GGA-PBE run on orthorhombic SZr (#59), Hf dopant on a Zr site (Hf_Zr), under +1% of biaxial strain in the (100) plane, 25% Hf finished: cell parameter a = 3.510 Å, b = 3.643 Å, c = 5.591 Å, average nearest-neighbor distance at the 6-coordinate dopant site = 2.670 Å, volume change per atom = -1.625 %
GGA-PBEsol run on CdCr2Se4 (I41/amd), P substituting for Se, 1 in 16 finished: total spin moment m_s of the cell = 23 μ_B, largest on-site spin moment = 2.927 μ_B
HSE run on Mo2S3Se, two-dimensional (2D) nanosheet finished: electron affinity (EA) = 4.11 eV
GGA-PBEsol run on trigonal CoSe (#164), Fe dopant on a Co site (Fe_Co), 1 in 18 (remark: doubtful) finished: cell parameter a = 3.545 Å, c = 5.110 Å, average nearest-neighbor distance at the 8-coordinate dopant site = 2.444 Å, volume change per atom = -0.101 %
PBE+D3(BJ) run on trigonal Cd2MgTe3 (11-20) (#156), 7.0 Å film (remark: doubtful: it includes the strain energy of another functional's geometry) finished: surface energy σ = 0.48 J/m^2
GGA-PBE run on tetragonal AgGeZr (001) (#139), 21.5 Å film (remark: doubtful: it includes the strain energy of another functional's geometry) finished: surface energy σ = 1.41 J/m^2
PW91 run on monoclinic HfN5Ti2Zr2 (#12), neutral vacant Ti site (Vac_Ti), 30-atom cell, from the pure elements (remark: doubtful: it includes the strain energy of another functional's geometry) finished: defect formation enthalpy ΔH_f = 2.53 eV
GGA-PBE run on cubic CdF3Rb, Ba dopant on a Rb site (Ba_Rb), 1 in 8 finished: computed widest DOS gap near the Fermi level E_F = 3.060 eV, computed E_LUMO − E_HOMO = 0.000 eV